Formula  Space group  Method  Formation energy per atom [eV atom⁻¹]
Sc3IrAg2  Cmmm  DFT-r2SCAN  -0.57
Ni7PdGe8  P-1  DFT-r2SCAN  -0.27
Ti8C3N4  P4332  r2SCAN+rVV10  -1.61
Ga2TcCl6  Fm-3m  DFT-r2SCAN  -0.91
Hg2GeSe4  I-4  DFT-r2SCAN  -0.29
Pa3Ge  Pm-3m  DFT-r2SCAN  -0.32
AcIn5  P4/mmm  DFT-r2SCAN  -0.32
KSi6O2N7  Cm  DFT-HSE06  -1.50